Computed values

crystal; case; theory; remark; Fermi level, counted upwards from the conduction band minimum, at which the ion takes two electrons and parts into a neutral O vacancy and a distant ion (charge +1) [eV]
F on O's site in amorphous InGaZnO4 (cooled at 270 K/ps); at an O site originally bonded to Ga at 1.90 Å, Zn at 1.98 Å, Zn at 2.05 Å, In at 2.19 Å; DFT (r2SCAN); "a learned potential made the glass; not checked against measurements; one site in one model"; 0.73